Simulation summary

Compound & Space group & Theory & Result \\
\hline
CaAgSeF & P4/nmm & DFT-HSE06 & calculated minimum direct band gap 2.05 eV; calculated energy gap including spin-orbit interaction 1.96 eV \\
KPaPd$_2$Sb$_2$ & P$\bar{3}$m1 & DFT-HSE06 & calculated minimum direct band gap 0.60 eV; calculated energy gap including spin-orbit interaction 0.36 eV; calculated spin-orbit-corrected direct band-gap energy 0.59 eV \\
CaCoCl$_4$ & Cmcm & DFT-HSE06 & calculated minimum direct band gap 4.44 eV \\
Ba$_3$CeU$_2$O$_9$ & P3m1 & DFT-HSE06 & calculated minimum direct band gap 2.01 eV \\
SrSc$_2$Se$_4$ & P2/m & DFT-HSE06 & calculated minimum direct band gap 1.60 eV; calculated energy gap including spin-orbit interaction 1.51 eV \\
C$_{16}$H$_{14}$N$_2$O$_3$S & P$\bar{1}$ & DFT-HSE06 & calculated minimum direct band gap 3.50 eV; calculated energy gap including spin-orbit interaction 3.50 eV \\
Cs$_2$WO$_4$ (cesium tungstate) & Pnma & DFT-HSE06 & calculated minimum direct band gap 6.40 eV; calculated energy gap including spin-orbit interaction 6.40 eV; calculated spin-orbit-corrected direct band-gap energy 6.40 eV \\
PdSnS$_4$ & P2/m & DFT-HSE06 & calculated minimum direct band gap 1.47 eV; calculated energy gap including spin-orbit interaction 1.01 eV; calculated spin-orbit-corrected direct band-gap energy 1.48 eV \\
wolframite-type manganese molybdate & P2/c & GW (G0W0 from r²SCAN) & calculated minimum direct band gap 2.21 eV; calculated energy gap including spin-orbit interaction 2.09 eV; QP renormalization factor Z$_{VBM}$ 0.68; quasiparticle renormalization factor Z at the CBM 0.72 \\
C$_{14}$H$_{26}$N$_2$O$_{12}$Zn & P$\bar{1}$ & DFT-HSE06 & calculated minimum direct band gap 4.25 eV; calculated energy gap including spin-orbit interaction 4.21 eV \\
Ba4Sb2SiS11 & Cmc21 & r²SCAN+rVV10 & calculated minimum direct band gap 1.80 eV; calculated energy gap including spin-orbit interaction 1.79 eV \\
Li2CaPbBr6 & R3 & r²SCAN+rVV10 & calculated minimum direct band gap 4.10 eV; calculated energy gap including spin-orbit interaction 3.30 eV \\